crystal & system & functional & remark & reaction energy of ligand uptake [eV] \\
\hline
YF₃ (010) surface & reaction YH* + F* + H2(g) → YH2* + HF(g) at a top Y atom (originally bonded to 8 F), A = 1.66 nm² per surface cell & ωB97M-V//r2SCAN+rVV10 & not checked against measurements & 2.36 \\